Computed values

Calculations on thermal ALD of Ni2Si on Ni-terminated δ-Ni2Si(100) (axes b < a < c) from Ni(iPr-dad)2, then SiHCl3, then H2 (doses: 10 Pa for 2 s then 100 Pa for 10 s then 100 Pa for 10 s, with 5 s purges, iPr-dad: 1,4-diisopropyl-1,4-diazabutadiene) with a mean-field microkinetic model on optB88-vdW//rev-vdW-DF2 (worse than guessing on published processes) (remark: this model missed its lab check; growth from the precursor alone may be false; the model has no sink for the precursor's carbon, so any that stays limits growth; no sign that the precursor is stable; some by-products' volatility is assumed; a dose's limit may be the assumed depth at some temperatures) yield an upper edge of the ALD window within the scanned range of 50 to 400 °C of 275 °C.

With PBE0-D3(BJ)//ωB97X-D3(BJ), we obtain for gas-phase dissociative attachment (e + ScH2(OH) → OH⁻ + ScH2) (remark: not checked against measurements) a minimum energy thermochemically required for the reaction at 0 K of 3.85 eV.

Calculations on the gas-phase dissociation SnH2Me2 → SnHMe2 + H with B2GP-PLYP-D3(BJ)//ωB97X-D3(BJ) (remark: not checked against measurements) yield a bond dissociation energy (BDE) at 0 K of 3.16 eV.

With r2SCAN-D4//ωB97X-D3(BJ), we obtain for gaseous Zr(OiPr)3 (name: triisopropoxozirconium) (remark: not checked against measurements) an ionisation energy (vertical) of 5.87 eV, an IE_ad of 5.59 eV, a vertical EA of 0.11 eV, an adiabatic electron affinity EA_ad of 0.19 eV and an anion vertical electron detachment energy (VEDE) of 0.20 eV.

Calculations on dissociative ionization of gas-phase SnCl4(NH3) by electron impact to give SnCl3(NH3)⁺ + Cl + 2e⁻ with B2GP-PLYP-D3(BJ)//ωB97X-D3(BJ) (remark: not checked against measurements) yield a minimum energy thermochemically required for the reaction at 0 K of 10.36 eV.

With ωB97M-V//ωB97X-D3(BJ), we obtain for the gas-phase dissociation triaz⁺ → CH3CHNNNCH(CH3)2 + CH3⁺ (parent molecule: the neutral radical of the 1,3-diisopropyltriazenido ligand) (remark: not checked against measurements) a fragmentation energy at 0 K of 4.30 eV.

Calculations on the surface reaction H2* + O* → OH* + H* on the Al-terminated RuAl(100) surface with harmonic transition-state theory on r2SCAN+rVV10//rev-vdW-DF2 (remark: the same calculation in rev-vdW-DF2 missed its lab check on barriers) yield a log10 of the forward rate constant in s⁻¹ at 200 °C, per site at unit coverages of 7.7, a log10 of the forward rate constant in s⁻¹ at 300 °C, per site at unit coverages of 7.9, a log10 of the forward rate constant in s⁻¹ at 400 °C, per site at unit coverages of 8.1 and a log10 k_b (s⁻¹ per site, unit coverages) at 300 °C of 7.9.

With GGA-PBEsol, we obtain for the band of the Si-N stretch of NH2 bonded to Si (mixed with the motion of the slab's own bonds; 2 modes per cell) at the reacting site before the step N-H* + HfCl4 → N-HfCl3* + HCl on Si(100)-(2×1), with one NH2 and one H on each dimer, and every NH2 on the same side of the row (1.2 nm² cell) a harmonic freq. (intensity-weighted avg.) of 794 1/cm.

With r2SCAN+rVV10, we obtain for monoclinic (P21/c) ZrO2 with Y on 6.25% of the cation sites and compensating vacancies on 1.56% of the O sites (clamped to the polar phase's (001) plane at 0% biaxial strain, in its own lowest orientation, one quasi-random Zr30Y2O63 cell) a mass density of 5.783 g/cc and an effective infrared-active mode frequency of 348 1/cm.

With PBEsol on r2SCAN+rVV10 geometries, we obtain for the layered Ruddlesden-Popper perovskite Ba2SnO4 (unstressed I4/mmm phase, ideal Ruddlesden-Popper setting with a ≤ b) (remark: not checked against measurements) a mean Ba Born charge Z* parallel to a of 2.60 e, an average Born dynamical charge of Ba along b of 2.60 e, a mean Z*_cc(Ba) of 2.94 e, a mean Sn Born charge Z* parallel to a of 4.43 e, an average Born dynamical charge of Sn along b of 4.43 e and a mean Z*_cc(Sn) of 3.58 e.

Calculations on an O atom (bonded to 2 In, 1 Ga and 1 Zn; 3.13 Å from the defect) at an O vacancy holding one H (charge +1; as H on metal; the missing O was bonded to 2 In and 1 Zn; nearest metals In at 1.9 Å, In at 2.0 Å, In at 3.2 Å, Zn at 3.4 Å and In at 3.4 Å) in amorphous InGaZnO4 with a low mass density of 5.53 g cm⁻³ with LAK on r2SCAN geometries (remark: such values missed their lab check; a learned potential made the glass; includes a lasting rearrangement of the glass) yield a ¹⁷O quadrupole coupling C_Q (eQV_zz/h) of -2.67 MHz.

With LAK on r2SCAN geometries, we obtain for a Zn atom (bonded to 5 O at 1.96 to 2.26 Å) in amorphous Ga-Zn mixed oxide with a molar Ga-to-Zn ratio of 5:1 (quenched, defect-free, sample ID 1) (remark: such values missed their lab check; a learned potential made the glass) a ⁶⁷Zn C_Q of 16.1 MHz.

Calculations on tetragonal ZrCo2Si2 (zirconium cobalt silicide) (I4/mmm, tetragonal) with PBEsol + Boltzmann transport (remark: the same calculation in r2SCAN missed its lab check) yield a phonon-limited electrical resistivity along a at 295 K of 17.3 uOhm cm, a ρ_ph along the c axis at 295 K of 7.27 uOhm cm and a ρ_ph,avg at 295 K (average over directions) of 11.9 uOhm cm.

Calculations on Y-doped wurtzite Al0.67Sc0.33N with Y on 8.33% of cation sites ((0001) layer biaxially strained by -3%, one Al28Sc16Y4N48 quasirandom cell, no configurational averaging) with r2SCAN+rVV10 (remark: not checked against measurements) yield a piezoelectrically stiffened longitudinal sound velocity along the c axis of 8.80 km s⁻¹.

Calculations on a BaTiO3(001) thin-film capacitor (polar tetragonal P4mm phase) with Ni-terminated NiAl(001) electrodes at zero bias (short circuit) (17 cation layers, TiO2-terminated, CsCl-type NiAl strained to match the film, abrupt interfaces, single domain) with PBEsol with a finer k-mesh on r2SCAN+rVV10 geometries (remark: the same calculation in HSE06 missed its lab check; carriers spilled into the film in r2SCAN+rVV10, so barriers and fields reflect a pinned band edge, not the interface) yield an E_C − E_F at the interface that the polarisation points away from of 0.11 eV, a φ_Bn at the interface where P points from the film into the electrode of -0.22 eV, a p-type Schottky barrier with polarisation pointing away from the interface of 1.70 eV and a Schottky barrier for holes Φ_Bp (P toward the contact) of 2.03 eV.

With RPA+rSE@PBEsol//r2SCAN+rVV10, we obtain for HfCl4 adsorbed on a free monolayer of h-BN (coverage 0.74 per nm², intact) (remark: not checked against measurements) an E_ads (negative for stable adsorption) of -0.40 eV.

With r2SCAN+rVV10, we obtain for cerium-doped wurtzite Zn0.67Mg0.33O (4.17% of the cation sites) with 4.17% compensating cation vacancies (zero stress, one Zn28Mg16Ce2O48 special quasirandom structure (SQS)) (remark: not checked against measurements) a piezoelectrically stiffened longitudinal sound velocity along the c axis of 5.57 km s⁻¹.

Calculations on orthorhombic NbNiGe (niobium nickel germanide) (Pnma, orthorhombic) (r2SCAN-optimized geometry with lattice parameters b < a < c) with LAK + Boltzmann transport with a constant mean free path (remark: the same calculation in r2SCAN missed its lab check; so anisotropic that a polycrystal's value can lie far from the mean) yield an apparent carrier density 1/(e·abs(⟨R_H⟩)) at 295 K of 8.12 ×10²² cm⁻³ and a carrier Hall mobility normalised to a mean free path of 1 nm at 295 K of 0.396 cm²/(V s).

With B3LYP-D4/C-PCM with no outer waters, we obtain for aqueous [NbOCl(OH)3(H2O)]⁻ (distorted octahedral, singlet) a Nb–Cl bond distance of 2.799 angstrom, a Nb–O_oxo distance of 1.742 angstrom, a shortest bond distance r(Nb–OH) of 1.957 angstrom, a maximum Nb–O bond length to a hydroxide ligand of 1.979 angstrom and a length of the Nb–O(aqua) bond of 2.312 angstrom.

With r2SCAN+rVV10, we obtain for (0001)-oriented wurtzite AlN between shorted (110)-oriented tungsten electrodes (6 cation planes thick, bcc W strained to fit the film, abrupt single-domain model, planes counted from the interface that the polarization points away from) (remark: not checked against measurements) a layer-resolved density of states at E_F for cation layer 1 of 0.011 per eV per cation, a layer-resolved density of states at E_F for cation layer 2 of 0.00090 per eV per cation, a layer-resolved density of states at E_F for cation layer 3 of 0.00013 per eV per cation, a layer-resolved density of states at E_F for cation layer 4 of 0.00052 per eV per cation, a layer-resolved density of states at E_F for cation layer 5 of 0.0038 per eV per cation and a layer-resolved density of states at E_F for cation layer 6 of 0.020 per eV per cation.

Calculations on one Ar atom in amorphous SiBCN with 8 at.% H (Si28B24N54C8H10 model) with transition-state theory on rev-vdW-DF2 on r2SCAN+rVV10 geometries (remark: not checked against measurements; the glass is a bond-switching model; uncertain by an order of magnitude or more; a real film may be far more permeable) yield a log10 permeability in mol/(m s Pa) at 200 °C (dilute-gas limit, median of 5 cells) of -31.9 and a log10 permeability in mol/(m s Pa) at 400 °C (dilute-gas limit, median of 5 cells) of -26.6.

With ωB97M-V without VV10//ωB97X-D3(BJ), we obtain for gaseous CoBr (name: cobalt monobromide) an electric dipole moment of 5.07 D.

With HSE06 on r2SCAN geometries, we obtain for an O vacancy (charge +1; the missing O was bonded to 2 Ga; nearest metals Ga at 1.7 Å, Ga at 1.9 Å, Ga at 2.6 Å, In at 3.3 Å and In at 3.6 Å) in amorphous In-Ga mixed oxide with a molar In-to-Ga ratio of 1:2 (remark: not checked against measurements; a learned potential made the glass; this form is never the stable one in HSE06) a standard deviation of the full EPR spectrum due to In, Ga and H hyperfine splittings of 55.4 mT, a standard deviation of the complete electron paramagnetic resonance line shape from hyperfine coupling to all indium, gallium and hydrogen nuclei but the single largest contributor of 29.6 mT and a spin participation ratio (as a fraction of a cell of about 180 atoms) of 0.039.

Calculations on Ge (Fd-3m) (in tension along [221], other stresses relaxed) with r²SCAN yield a transverse strain ε_⊥ orthogonal to [1-10] and the load under an applied tensile strain of 15% of -4.0 %, a transverse strain ε_⊥ orthogonal to [1-10] and the load under an applied tensile strain of 17.5% of -4.9 %, a transverse strain ε_⊥ orthogonal to [1-10] and the load under an applied tensile strain of 20% of -6.4 %, a transverse strain ε_⊥ orthogonal to [1-10] and the load under an applied tensile strain of 22.5% of -7.5 %, a transverse strain ε_⊥ orthogonal to [1-10] and the load under an applied tensile strain of 25% of -8.8 % and a transverse strain ε_⊥ orthogonal to [1-10] and the load under an applied tensile strain of 27.5% of -6.2 %.